Calculated properties

formula	symmetry	experimental value	method	result
Zn2P2S6	P-1	-	DFT (r2SCAN)	enthalpy of formation -0.51 eV/atom
YRhIn5	P4/mmm	-	DFT (PBE)	mean atomic volume 23.4 Å³/atom
CsPd2P2	C2/m	-	r2SCAN+rVV10	enthalpy of formation -0.59 eV/atom
Bi2ZnTiO6	P4mm	-	HSE06+D3	calculated direct band gap 3.32 eV; calculated density 7.96 g/cc; signed distance to the hull of all other phases (positive above) 74 meV per atom
antiperovskite ZnNi3C	-	-	DFT (PBE)	calculated density 7.85 g/cc; signed distance to the hull of all other phases (positive above) 43 meV per atom; E_coh per atom 4.71 eV/atom; density of states at the Fermi level 0.98 per eV per atom
K2NaAlP2	Ibam	-	HSEsol	magnetic moment per atom 0.00 μB/atom
monoclinic TiNa2O3	C2/c	-	hybrid DFT (HSE06)	calculated bandgap 5.33 eV
trigonal HfMoO7Te	P3	-	DFT (r2SCAN)	ε_inf 3.30
rhombohedral GaInS2	R3m	-	r2SCAN+rVV10	enthalpy of formation -0.70 eV/atom
tetragonal Ir4LaB4	P42/n	-	DFT (r2SCAN)	calculated density 13.39 g/cc; E_coh per atom 6.99 eV/atom; density of states at the Fermi level 0.25 per eV per atom
Eu2SiN3H	Immm	-	DFT (r2SCAN)	mean atomic volume 11.5 Å³/atom
trigonal BeCsCl3	P31	-	r2SCAN+rVV10	magnetic moment per atom 0.00 μB/atom
tetragonal FeCuO2	I-42d	FeCuO2 (R-3m): formation enthalpy = -127.3 kcal/mol (single crystal, 298 K)	r2SCAN+U	enthalpy of formation -1.14 eV/atom
TaNbOs	I4mm	-	DFT (r2SCAN)	enthalpy of formation -0.29 eV/atom
ThRu2P2	Pnma	-	hybrid DFT (HSE06)	calculated direct band gap 0.67 eV
CrTiF5	C2/c	saturation moment per atom = 0.254 μB (spontaneous, extrapolated to 0 K)	r2SCAN+rVV10	largest local moment 3.05 μ_B; saturation magnetization 0.00 T; energy of the lowest non-ferromagnetic order relative to the ferromagnetic state -2 meV per magnetic atom
Tl2Zn3Se4	Ibam	-	r2SCAN+rVV10	mean atomic volume 24.9 Å³/atom
hexagonal Sr2GeTcO6	P63/mmc	-	DFT (r2SCAN)	calculated density 6.17 g/cc; signed distance to the hull of all other phases (positive above) 81 meV per atom; E_coh per atom 5.47 eV/atom
Rb2O3(ClO4)	P21/m	-	DFT (r2SCAN)	enthalpy of formation -0.70 eV/atom
monoclinic BaGeF4	C2/m	-	r2SCAN+rVV10	enthalpy of formation -3.29 eV/atom
LuY3O6	R-3	-	DFT (r2SCAN)	magnetic moment per atom 0.00 μB/atom
double perovskite ReBa2NaO6	-	-	evGW0	calculated bandgap 3.91 eV
monoclinic Ba2RbIO6	P21/m	-	DFT (PBE)	enthalpy of formation -1.71 eV/atom
Pd3Pb2S2	C222	-	DFT (r2SCAN)	enthalpy of formation -0.47 eV/atom